DFT results

With DFT-HSE06, we obtain for a Mg_{Si} center in 4H-SiC (4H polytype, charge +1, spin 3/2, on the quasi-cubic site of Si, about C3v symmetry, nucleus: C with 4 Si at 1.88 to 1.90 Å, 2.93 Å from the atom with the most spin, mean of 3 alike) a principal ¹³C hyperfine value (smallest in size) of 1.93 MHz, a principal ¹³C hyperfine value (middle in size) of 2.08 MHz, a principal ¹³C hyperfine value (largest in size) of 7.83 MHz and a core-polarization part of the isotropic ¹³C hyperfine coupling of -2.06 MHz.

With DFT-HSE06, we obtain for the H_{i}-N_{C} associate in diamond (C) (charge +1, spin 1/2, about C3v symmetry, nucleus: C with 4 C at 1.52 to 1.54 Å, 3.66 Å from the atom with the most spin, mean of 3 alike) a principal ¹³C hyperfine value (smallest in size) of 7.49 MHz, a principal ¹³C hyperfine value (middle in size) of 7.66 MHz, a principal ¹³C hyperfine value (largest in size) of 12.2 MHz and a core-polarization part of the isotropic ¹³C hyperfine coupling of -1.16 MHz.